Q: What does r²SCAN+rVV10 give for a surface Ta atom (bonded to 10 Ta, and to Ru of the adsorbate; 0.1 Å below the adsorbate-free surface's top heavy atom) beside reacted RuO4 (split into ORu (on Ta) and 3 × O (on Ta)) on clean Ta(110) surface (θ = 0.81 nm⁻²) (remark: other products may be lower)?
A: The lower end of the Ta–Ta bond-length range is 2.69 Å, the longest Ta-Ta bond distance is 3.49 Å and the d(Ta–Ru_ads) is 2.36 Å.